With r2SCAN+rVV10, we obtain for tetragonal potassium chlorostannate [P4/mnc] an electric field gradient (EFG) V_zz at potassium nuclei of 1.18 ×10²¹ V/m², an electric field gradient asymmetry η at the potassium nucleus of 0.22, an abs(C_Q) for K of 1.71 MHz, a highest-frequency K NQR line of 0.864 MHz, an electric field gradient (EFG) V_zz at tin nuclei of 1.61 ×10²¹ V/m² and an electric field gradient asymmetry η at the tin nucleus of 0.00. Calculations on KBaAsO4 [Pnma] with r²SCAN yield an average electron effective mass of 0.46 mₑ. With r²SCAN, we obtain for the Sc-Co-Pd-Zn compound Sc₄CoPd₂Zn [R3̄m] an E_f of -0.61 eV atom⁻¹. With r²SCAN, we obtain for CaSnO3 [P21/c] an E above hull of 52 meV/atom, a cohesive energy of the solid of 5.22 eV atom⁻¹, a ρ of 5.33 g cm⁻³ and a formation energy E_f calculated with spin–orbit coupling (SOC) of -2.443 eV atom⁻¹. In the lab, CaSnO3 (perovskite type, Pnma) shows a density of 5.572 g/cm³ (X-ray cell volume).